Calculated properties

1. NF₃ over fluorinated c-Y₂O₃(111) (bixbyite, 3.1 F_br per nm²), coverage 0.52 per nm², intact: r2SCAN+rVV10 (remark: at best metastable, as a reacted form is lower in r2SCAN+rVV10) distortion energy of the surface on adsorption 0.01 eV, adsorbate deformation energy 0.01 eV, interaction energy between the distorted adsorbate and distorted surface -0.49 eV, non-local van der Waals contribution to the adsorption energy -0.20 eV, adsorption-induced change in zero-point energy 0.03 eV, highest adsorbate harmonic frequency 1056 cm-1
2. gas-phase dissociative electron attachment e⁻ + GeMe3(dmp) → GeMe2(dmp) + CH3⁻, dmp: 3-dimethylaminopropyl: B2GP-PLYP-D3(BJ)//ωB97X-D3(BJ) (remark: not checked against measurements) thermochemical threshold at 0 K 3.38 eV
3. amorphous Ga-Zn mixed oxide with a molar Ga-to-Zn ratio of 1:1, Zn atom (with a share of the trapped electrons; neighbours O at 1.97, 2.03 and 2.09 Å; nearest metal Ga at 2.43 Å; 1.87 Å from the defect) at an O vacancy with one H 2.8 Å away (charge -1; as H on metal; the missing O was bonded to 2 Ga and 1 Zn; the metals nearest to the vacant site are Ga at 1.5 Å, Zn at 1.9 Å, Ga at 2.1 Å, Zn at 3.3 Å and Ga at 3.4 Å): r2SCAN ΔSCF (remark: not checked against measurements; a learned potential made the glass; metals trap two of the electrons; without the cell's charged background, about 0.2 eV higher per unit of positive charge) Zn 2p XPS binding energy shift vs. the mean over Zn atoms in the defect-free film -0.12 eV
4. W(100) slab, initially bare, with F surface coverage of 2.5 atoms per square nanometre, reaction 1/2 F2(g) → F(surface), 0.80 nm² cell: r2SCAN+rVV10 (remark: this method missed its lab check; r2SCAN+rVV10's magnetism here may be an artefact) integral reaction energy at this coverage, averaged from zero coverage -4.78 eV, mean reaction energy between 1.2 nm⁻² and this coverage -4.86 eV
5. Cu (Fm-3m), cleavage through a sheet of P on Cu sites in the (100) plane, 3.92 P per nm² or 1 per 4 primitive cells of the plane, neutral cell, cut between atomic planes 1.79 Å apart: PBEsol on rescaled r2SCAN geometries (remark: not checked against measurements) change in rigid work of separation per P atom relative to the pure crystal -0.70 eV, peak cohesive stress in unrelaxed cleavage, approximated by the stress at r2SCAN's peak-stress opening 22.0 GPa, relative change in peak traction compared with the pure crystal, estimated at the r2SCAN peak opening -11.6 %
6. α-quartz SiO₂, substitutional Zr on the Si site neighboring substitutional Zr on the Si site (ZrSi–ZrSi), charge -1, spin 1/2, about C1 symmetry, nucleus: O with 2 Si at 1.61 to 1.62 Å, 3.58 Å from the atom with the most spin: DD-PBE0 on HSE06 geometries (remark: a lower, rearranged state exists) ¹⁷O isotropic hyperfine coupling constant -11.4 MHz, electron–nuclear dipolar coupling constant T for ¹⁷O (A∥ = A_iso + 2T) -0.94 MHz, e²qQ/h for ¹⁷O -5.32 MHz, spin-up minus spin-down electron count in the atom's Voronoi cell 0.022 electrons
7. monoclinic HfO₂, substitutional S on the O site neighboring substitutional Si on the Hf site (SO–SiHf), charge +1, spin 1/2, on the O site with 4 Hf at a mean 2.20 Å, about C1 symmetry, nucleus: S with 1 Si at 2.18 Å, 1 O at 2.35 Å and 3 Hf at 2.57 to 2.76 Å, part of the defect and with the most spin: HSE06 (remark: this charge is never the stable one; the sign means little, as η is near 1) quadrupole coupling constant (QCC) eQV_zz/h for sulfur-33 -26.0 MHz, η_Q 0.93
8. wurtzite AlN (P6₃mc), substitutional Y on the Al site neighboring substitutional Zr on the Al site (YAl–ZrAl), in its lowest form at each charge: DD-r2SCAN (remark: not checked against measurements) lowest principal value of the defect elastic dipole, q = +1, Fermi energy at the valence-band maximum (expansion positive) 26.5 eV, intermediate principal value of the elastic dipole tensor (positive = expansive) for charge state +1, Fermi level at the VBM 29.8 eV, largest eigenvalue of the defect force-dipole tensor at charge +1, with the Fermi level at the valence band edge (positive when the defect expands the lattice) 30.2 eV
9. additional C atom in a-Mo₂C, in one cell, at the most stable site, with nearby atoms Mo 2.12, Mo 2.13, Mo 2.17, Mo 2.19, Mo 2.26, Mo 2.34 Å away, without zero-point energy: r2SCAN (remark: not checked against measurements; a most stable site has a host atom moved to another place, and a lower one may have been missed; a learned potential made the glass) solution energy at the most stable site per atom, relative to diamond -0.31 eV
10. amorphous Ga-Zn mixed oxide with a molar Ga-to-Zn ratio of 5:1, O atom (bonded to 2 Ga and 1 Zn; 3.36 Å from the defect) at interstitial H (charge +1; as a hydroxyl; nearest metals Ga at 2.3 Å, Zn at 2.3 Å, Ga at 2.7 Å, Ga at 3.0 Å and Ga at 3.6 Å): HSE06 on r2SCAN geometries (remark: such values missed their lab check; a learned potential made the glass) ¹⁷O quadrupole coupling C_Q (eQV_zz/h) 6.33 MHz
11. SiH₃ adsorbed on the Rh(211) surface with 1.7 preadsorbed acetylacetonate ligands per nm², 1.78 nm² cell, acac: acetylacetonate: optB88-vdW//rev-vdW-DF2 (remark: the same calculation in rev-vdW-DF2 missed its lab check on clean surfaces; an adsorbed state may be short-lived; a bond is so stretched that an adsorbate may be little more than its pieces; the clean surface was searched harder than the layer; the clean surface's cell may differ in width) change in E_ads with respect to the pristine surface (positive = less strongly bound) 0.31 eV
12. amorphous Si2N2O with 1.7 NH2, 3.4 OH and 3.4 NH per nm², reaction NH2* + N2H4 → NHNH2* + NH3 (surface group's replacement), 1.18 nm² cell: r2SCAN+rVV10 (remark: its edge-sharing tetrahedra may be unusually reactive; one patch of a glass that a learned potential made) calculated post-reaction bandgap of the thin slab with surface states included and any volatile product desorbed 4.37 eV
13. volume diffusion of Sn in fcc Ir: RPBE (remark: the same calculation in r2SCAN missed its lab check) migration energy of the Sn–vacancy pair on Ir sites 2.50 eV
14. the gas-phase ligand exchange HfF4 + GeH4 → HfHF3 + GeH3F: collision-limit rate theory on CCSD(T)//ωB97X-D3(BJ) (remark: not checked against measurements; no saddle was found, and the real rate may be far lower) log10 of an upper limit on the rate constant (cm³ molecule⁻¹ s⁻¹) at 100 °C in the high-pressure limit -31.4, log10 of an upper limit on the rate constant (cm³ molecule⁻¹ s⁻¹) at 200 °C in the high-pressure limit -26.5, log10 of an upper limit on the rate constant (cm³ molecule⁻¹ s⁻¹) at 300 °C in the high-pressure limit -23.2, log10 of an upper limit on the rate constant (cm³ molecule⁻¹ s⁻¹) at 400 °C in the high-pressure limit -21.0
15. clean α-Al₂O₃(0001), reaction AlCl3(CO)2* + 3 H* (on O) → Al vacancy holding 3 H + AlCl3(CO)2(g) at a top Al atom (originally bonded to 3 O), 1.37 nm² cell: RPBE//r2SCAN+rVV10 (remark: not checked against measurements; a state may be metastable; the last uptake includes an O atom's return to its site) energy change on desorption of the etch product 1.06 eV
16. diamond-cubic Ge (Fd-3m), S on Ge's site next to interstitial F, at the measured lattice, charge -1, atom: Ge with 1 F at 1.85 Å and 3 Ge at 2.42 to 2.47 Å, 1.8 Å from the defect: HSE06 ΔSCF on r2SCAN geometries (remark: such values missed their lab check; one k-point can split like atoms by about 0.3 eV) Ge 2p XPS chemical shift relative to the defect-free host 0.37 eV
17. 4H-SiC (P63mc), Ag on Si's site, 4H polytype, charge -1, spin 1, on the hexagonal site of Si, about C3v symmetry, nucleus: Ag with 4 C at 2.13 to 2.15 Å, part of the defect, 2.14 Å from the atom with the most spin: PBEsol on HSE06 geometries (remark: transition-metal guests' couplings missed their lab check; the orbital term is left out, and may be large) anisotropic ¹⁰⁷Ag hyperfine constant b (A_∥ = a + 2b) 9.97 MHz
18. 2-atom W cluster on TiN(111) terminated by a complete NH layer at the positions of the next N layer: r2SCAN+rVV10 (remark: an idealized termination; this method missed its lab check; reactions weren't searched for, so a lower one may exist) energy of the surface-bond-breaking configuration relative to the lowest-energy intact configuration -3.20 eV
19. wurtzite GaN (P63mc), Mn on Ga's site next to a vacancy of Ga, charge +1, spin 2, about C1 symmetry, nucleus: N with 3 Ga at 1.93 Å, 3.89 Å from the atom with the most spin: HSE06 (remark: a state with opposed spins is lower; the ground state is unsure) spin-up minus spin-down p occupation in the atom's PAW sphere 0.531 electrons
20. reaction CH4* → CH3* + H* on Si-terminated IrSi(011) (axes b < a < c) precovered with 8.9 CH3 per nm², 1.57 nm² cell: rev-vdW-DF2 (remark: not checked against measurements; the layer rearranges into a lower form than its reference; the layer has a lower arrangement that the search missed) energy of reaction with all species adsorbed separately 0.50 eV
21. Al7 B1 N8 (Cm), substitutional Ru on the Al site (RuAl), an ordered alloy, on the 4b site with 4 N neighbours at a mean 1.90 Å: r2SCAN (remark: this charge state isn't settled) nearest-neighbor Ru-N distance (charge state -2) 2.09 Å, Ru dopant offset from the lattice site at q = -2 0.48 Å, nearest-neighbor Ru-N distance (charge state -3) 2.10 Å, Ru dopant offset from the lattice site at q = -3 0.50 Å
22. substitutional Cu on an Ga site near the amorphous Al₂O₃/amorphous InGa₃Zn₂O₈ interface, 0.4 Å into the amorphous InGa3Zn2O8 from interface 1, at a site bonded to 4 O: TASK (remark: one site in one model; includes a wider rearrangement of the stack; not converged with the cell's size; its depth differs with its charge) effective correlation energy U (negative for negative-U behavior), charge state +2 0.56 eV, effective correlation energy U (negative for negative-U behavior), charge state +1 -2.16 eV
23. parallel heterobilayer of CdCl₂ on HfSe₂ with AbC BcA stacking, sites lettered from the bottom, anions in capitals, strained to a common lattice: HSE06 on r2SCAN+rVV10 geometries (remark: not checked against measurements) calculated bandgap 1.36 eV
24. 2H-stacked WS₂ (P63/mmc) in which fluorine substitutes for 2.08% of the sulfur atoms (impurity density 7.7×10²⁰ cm⁻³), bulk layered crystal, periodic array of neutral dopants, at the undoped r2SCAN+rVV10 lattice, site symmetry m, no spin-orbit coupling: TASK on r2SCAN+rVV10 geometries (remark: not checked against measurements; another form is close in energy, and other methods may prefer it) calculated mean height above the valence band edge of the majority-spin impurity band in the forbidden gap 0.31 eV, calculated energy of the in-gap impurity band bottom in the majority-spin channel with respect to the valence band edge 0.27 eV, calculated majority-spin in-gap impurity band maximum above the valence band edge 0.33 eV, electron occupancy of the in-gap impurity band in the majority-spin channel 100 %, in-gap IB weight on F (majority spin, ↑) 6 %, degree of localisation of the majority-spin in-gap impurity band on the atoms neighbouring F 62 %
25. Mg1 O1 (Fm3̄m), substitutional Os on the Mg site (OsMg), charge +3, spin 3/2, about Oh symmetry, nucleus: Os with 6 O at 1.96 to 1.97 Å, part of the defect and with the most spin: HSE06 (remark: transition-metal guests' couplings missed their lab check; much of the isotropic part may be the PAW potential's error; the PAW potential made test molecules' isotropic parts too large; the orbital term is left out, and may be large; the isotropic part lacks core polarization; in a test radical the isotropic part was over 25% off the all-electron value) smallest-magnitude principal Os-189 HFCC -323 MHz, principal Os-189 HFCC of intermediate magnitude -323 MHz, ¹⁸⁹Os A-tensor principal component (largest in magnitude) -323 MHz
26. Al(N(CH3)2)(Me-amd) adsorbed on Al/Cu-terminated θ-CuAl2(101), Me-amd: N,N'-dimethylacetamidinate: rev-vdW-DF2 nearest-neighbour Al_ads–Cu_surf distance 2.32 Å, shortest Al(adsorbate)–Al(surface) bond length 2.85 Å, nearest-neighbour N_ads–Al_surf distance 2.00 Å, longest aluminum-nitrogen bond length in the adsorbate 1.97 Å, longest carbon-nitrogen bond length in the adsorbate 1.48 Å, Al–C bond distance in the adsorbate 2.33 Å
27. Hf1 O4 Zr1 (Pc), substitutional F on the O site neighboring substitutional W on the Hf site (FO–WHf), polar orthorhombic phase, Hf and Zr in alternate (001) planes, charge 0, spin 3/2, on the O site with 2 Hf and 1 Zr at a mean 2.11 Å, about C1 symmetry, nucleus: O with 2 Zr at 2.12 to 2.25 Å, 1 W at 2.16 Å and 1 Hf at 2.23 Å, 2.16 Å from the atom with the most spin: r2SCAN on HSE06 geometries e²qQ/h for ¹⁷O -1.58 MHz, spin-up minus spin-down electron count in the atom's Voronoi cell 0.083 electrons
28. amorphous Ga2O3, O atom (bonded to 3 Ga; 2.93 Å from the defect) at an O vacancy holding two H (charge +2; as one H on metal and a hydroxyl; the missing O was bonded to 3 Ga; nearest metals Ga at 1.8 Å, Ga at 1.8 Å, Ga at 2.3 Å, Ga at 2.9 Å and Ga at 3.3 Å): r2SCAN (remark: such values missed their lab check; a learned potential made the glass) ¹⁷O quadrupole coupling C_Q (eQV_zz/h) 5.43 MHz, asymmetry parameter η of the electric field gradient tensor 0.14
29. amorphous InGaZnO4 of low density (4.75 g/cm³), O atom (bonded to 1 In, 1 Ga and 1 Zn; 3.31 Å from the defect) at an O vacancy with one H 4.3 Å away (charge +1; as H on metal; the missing O was bonded to 2 In and 1 Ga; the metals nearest to the vacant site are Ga at 1.9 Å, In at 2.4 Å, In at 2.9 Å, Zn at 3.3 Å and Zn at 4.0 Å): r2SCAN (remark: such values missed their lab check; a learned potential made the glass) ¹⁷O quadrupole coupling C_Q (eQV_zz/h) 5.75 MHz, asymmetry parameter η of the electric field gradient tensor 0.82
30. Si-I, substitutional Ge dopant neighboring a substitutional S dopant (GeSi–SSi), charge +1, spin 1/2, about C3v symmetry, nucleus: Si with 4 Si at 2.35 to 2.36 Å, 3.87 Å from the atom with the most spin, mean of 6 alike: r2SCAN on HSE06 geometries spin-up minus spin-down electron count in the atom's Voronoi cell 0.007 electrons
31. the reaction CH3C(CH)O* → CH3C(C)O* + H* on Al-terminated RuAl(100): harmonic transition-state theory on r2SCAN+rVV10//rev-vdW-DF2 (remark: the same calculation in rev-vdW-DF2 missed its lab check on barriers) lg(k_fwd/s⁻¹) at 200 °C -2.0, lg(k_fwd/s⁻¹) at 300 °C 0.5, lg(k_fwd/s⁻¹) at 400 °C 2.3, log10(k_rev/s⁻¹) at 300 °C, per site at unit coverages 2.8
32. monoclinic ZrO₂ (P2₁/c), substitutional Al on the Zr site neighboring substitutional Ta on the Zr site (AlZr–TaZr), charge -1, spin 1/2, about C1 symmetry, nucleus: Al with 6 O at 1.86 to 2.12 Å, part of the defect, 3.77 Å from the atom with the most spin: HSE06 quadrupole coupling constant C_Q(²⁷Al) -3.13 MHz, η_Q 0.82, spin-up minus spin-down electron count in the atom's Voronoi cell 0.001 electrons